Calculated properties

With r²SCAN+rVV10, we obtain for the reaction O-AlEt2* + H → O-AlEt(CH2CH2)* + H2 (hydrogen abstraction by a radical; following O-H* + AlEt3 → O-AlEt2* + C2H6; the grafted Al is bonded to one O and one OH of the surface) on α-cristobalite SiO₂(101) with a single-silanol surface concentration of 4.9 × 10¹⁴ cm⁻² (simulation box cross-sectional area: 1.63 nm2) a ZPE(TS) − ZPE(adsorbed reactants) of -0.07 eV, a zero-point correction to ETS − E(separated reactants) of -0.06 eV and a change in zero-point energy from isolated reactants to isolated products of -0.10 eV.

Calculations on the etch step COF2(g) → COF (on 1 O and 1 Ti) + F (on 1 Ti) (COF2 breaking its C-F bond) on clean anatase TiO₂(101) surface (simulation box with 1.16 nm² in-plane area) with r²SCAN+rVV10 (remark: the saddle covers only a later part of the step) yield a change in zero-point energy from the adsorbed reactant to the transition state of -0.02 eV and a zero-point energy difference, transition state minus isolated reactants of 0.02 eV.

Calculations on the etch step (*Ge)(*GeH)2GeH + H2O(g) + H2O(g) → (*Ge)(*GeH)GeH(OH) + *GeH2 + H2O(g) (H2O breaking the Ge-Ge chain bond, with a second H2O as the proton's relay) on Ge(110) surface with each topmost Ge atom bonded to one H atom (simulation box with 1.36 nm² in-plane area) with r²SCAN+rVV10 yield a change in zero-point energy from the adsorbed reactant to the transition state of -0.06 eV, a zero-point energy difference, transition state minus isolated reactants of 0.05 eV, a ZPE correction to the coadsorption energy of both molecules before reaction of 0.11 eV and a zero-point contribution to ΔE_rxn from separated reactants to separated products of 0.00 eV.

Calculations on the reaction Cl* + H* → HCl(g) (recombinative desorption) at neighbouring atoms of two dimers in one row (Si-Cl and Si-H) on H-terminated Si(001)-(2×1) apart from the reaction site, with one C atom in the nearest equivalent top-layer site not bonded to the reaction site (slab model with a 2.36 nm² lateral cell) with r²SCAN+rVV10 yield a zero-point correction to the activation barrier of -0.09 eV and a zero-point energy correction to the reaction energy to the separated products of -0.08 eV.